First-principles data

Rh(CH₂CHCH₂)(CO)₂(g) + 21/4 O₂(g) → Rh(s) + 5 CO₂(g) + 5/2 H₂O(g)
functional: ωB97M-V with measured sublimation enthalpies
remark: this method missed its lab check
ΔHr at 298 K: -24.49 eV

reaction 1/3 [CuI]3(g) + 1/2 H2(g) → Cu(s) + HI(g)
functional: ωB97M-V with measured sublimation enthalpies
remark: this method missed its lab check
ΔHr at 298 K: 0.29 eV

reaction of gaseous TiCl₄ with 2 Si₃H₈(g) to give solid TiSi₂, 2 SiCl₂(g), 4 H₂(g) and 2 SiH₄(g)
functional: ωB97M(2) with measured sublimation enthalpies and rev-vdW-DF2's formation energy of the solid
remark: the same calculation in ωB97M-V missed its lab check
ΔHr at 298 K: 1.29 eV

reaction MoO2(acac)2(g) + 6 SiH4(g) → Mo(s) + 10/3 CH3CCH(g) + 6 SiO(g) + 37/3 H2(g), acac: acetylacetonate
functional: ωB97M-V with measured sublimation enthalpies
remark: this method missed its lab check
ΔHr at 298 K: 11.29 eV